Ge(100) (2×1) reconstructed surface with every dimer atom capped by one H, RuO4 adsorbed, 1.28 nm² supercell by transition-state theory on HSE06-D3(BJ)//r2SCAN+rVV10 (remark: not checked against measurements; an electron probably moves on adsorption; its electronic state is in doubt) → molecular desorption activation energy from the local Arrhenius slope at 250 °C 0.44 eV, base-10 logarithm of the rate constant for desorption of the intact molecule in s⁻¹ at 150 °C 9.9, base-10 logarithm of the rate constant for desorption of the intact molecule in s⁻¹ at 250 °C 11.0, base-10 logarithm of the rate constant for desorption of the intact molecule in s⁻¹ at 350 °C 11.6, base-10 logarithm of the rate constant for desorption of the intact molecule in s⁻¹ at 450 °C 12.1
β-Si3N4(0001) with 6.0 OH and 6.0 NH per nm², carrying the product of O-H* + Ru(PhEt)(Et-chd) → O-Ru(PhEt)(Et-chd·H)*, reaction Ru(PhEt)(Et-chd·H)* + H2 → Ru(Et-chd·H)(H2)* + PhEt (with further changes of bonds), 1.50 nm² cell, gas at 10 Pa by transition-state theory on rev-vdW-DF2//r2SCAN+rVV10 (remark: not checked against measurements; a lower path may exist; from a constrained structure, not a true saddle; the ligand could probably leave far faster unaided; the slab has a lower form; with estimated vibrations) → log10 of the first-order rate constant for reaction of the adsorbed species, in s⁻¹, at 250 °C -0.4
pristine W(110), reaction SiH(NMe2)3 → Si(NMe2)3* + H* (SiH(NMe2)3 = tris(dimethylamino)silane) at a full inhibitor layer of aniline (bound by aniline → C6H6N* + ½ H2; 2.7 per nm²), 1.48 nm² supercell by r2SCAN+rVV10 → length of the reacting Si–H bond in the transition-state structure 2.34 angstrom, length of the reacting H–W bond in the transition-state structure 2.04 angstrom
amorphous WO3 with 4.1 OH per nm² (a model of tungsten's native oxide), reaction C5H13O3Si* + H2 → C5H14O3Si + H* at a full inhibitor layer of trimethoxy(propyl)silane (bound by Si(nPr)(OMe)3 + H* → SiC5H13O2* + CH4O; 2.0 per nm²), 1.46 nm² cell, gas at 10 Pa by transition-state theory on HSE06-D3(BJ)//r2SCAN+rVV10 (remark: r2SCAN+rVV10 missed its lab check on layers' densities and losses; one patch of a glass that a learned potential made; the adsorbed and transition states count from slightly different forms of the surface; the reference surface relaxed to a lower form) → Arrhenius activation energy at 250 °C, relative to the adsorbed state 2.05 eV, log10 of the first-order rate constant for reaction of the adsorbed species, in s⁻¹, at 250 °C -9.7
bare Ir(111), reaction [C5H14NSi]* + Hf(NMe2)4 → NMe2* + [C5H14NSi]Hf(NMe2)3* (Hf(NMe2)4 = tetrakis(dimethylamido)hafnium) at a full inhibitor layer of (dimethylamino)trimethylsilane (bound by SiMe3(NMe2) → SiC5H14N* + ½ H2; 1.9 per nm²), 1.59 nm² cell, gas at 10 Pa by transition-state theory on rev-vdW-DF2//r2SCAN+rVV10 (remark: not checked against measurements; with estimated vibrations) → log10 of the first-order rate constant for reaction of the adsorbed species, in s⁻¹, at 250 °C -12.5
amorphous SiO2 with 4.1 Si-CH3 per nm², bis(ethylbenzene)molybdenum adsorbed, 1.45 nm² cell by transition-state theory on rev-vdW-DF2//r2SCAN+rVV10 (remark: not checked against measurements; one patch of a glass that a learned potential made; the slab may have a lower form) → molecular desorption activation energy from the local Arrhenius slope at 250 °C 0.52 eV, base-10 logarithm of the rate constant for desorption of the intact molecule in s⁻¹ at 150 °C 11.7, base-10 logarithm of the rate constant for desorption of the intact molecule in s⁻¹ at 250 °C 12.9
amorphous HfO₂ surface bearing 6.7 OH groups per nm², reaction O-H* + Si3H8 → O-SiH(SiH3)2* + H2, at a gas pressure of 10 Pa, in a 1.19 nm² simulation cell by transition-state theory on HSE06-D3(BJ)//r2SCAN+rVV10 (remark: r2SCAN+rVV10 missed its lab check on sticking probabilities; one patch of a glass that a learned potential made) → Arrhenius activation energy at 250 °C, relative to the adsorbed state 1.02 eV, log10 of the first-order rate constant for reaction of the adsorbed species, in s⁻¹, at 250 °C 1.2, log10 of the backward rate constant (s⁻¹) at 250 °C -4.4, log10 γ (γ = reaction probability per collision) at 250 °C -6.9
bare cubic TaN(100), distorted, pentakis(dimethylamido)tantalum adsorbed on a full inhibitor layer of aniline (bound by aniline → C6H6N* + ½ H2; 3.9 per nm²), 1.54 nm² cell by transition-state theory on r2SCAN+rVV10 (remark: not checked against measurements; its electronic state is in doubt; the ideal slab's distortion is peculiar to this cell; with estimated vibrations) → base-10 logarithm of the rate constant for desorption of the intact molecule in s⁻¹ at 150 °C 12.4